DFT results

crystal & symmetry & case & functional & remark & result & measured \\
\hline
Mg1 S6 Sb2 Ti1 & R3 & - & AM05 & - & hole mass (harmonic mean over directions) 0.613 m_e & - \\
SiGe5N8 & Pm & +2.4% biaxial strain in the (001) plane & LDA & - & hole mass (harmonic mean over directions) 1.281 m_e & - \\
Ga6As3PSb2 & P1 & -1.5% biaxial strain in the (001) plane & PBEsol & - & hole mass (harmonic mean over directions) 0.074 m_e; energy relative to the unstrained cell 5.496 meV/atom; mean in-plane stress, positive in tension -2.372 GPa & - \\
6H-SiC & P6_3mc & under biaxial strain of +1.5% in the (0001) plane, other dimensions fixed & r²SCAN & - & hole mass (harmonic mean over directions) 0.486 m_e & unstrained SiC (6H, P63mc): hole mass = 1 m_e \\
S1 Se5 & P1 & ε_[001] = +2%, uniaxial & rev-vdW-DF2 & - & hole mass (harmonic mean over directions) 0.326 m_e; energy relative to the unstrained cell 1.189 meV/atom; uniaxial stress, positive in tension 0.856 GPa & - \\
Al1 In1 O3 & R3c & biaxially strained by -0.5% in the (10-10) plane & LDA & - & hole mass (harmonic mean over directions) 2.621 m_e; energy relative to the unstrained cell 0.494 meV/atom; mean in-plane stress, positive in tension -1.631 GPa & - \\
Sc7InN8 & P2/m & at 12 GPa & PBEsol & doubtful: the gap is so narrow that the bands may be inverted & hole mass (harmonic mean over directions) 0.418 m_e & - \\
O6 Pb2 Sn1 Ti1 & Pmm2 & under 6 GPa & PBEsol & - & hole mass (harmonic mean over directions) 0.520 m_e & - \\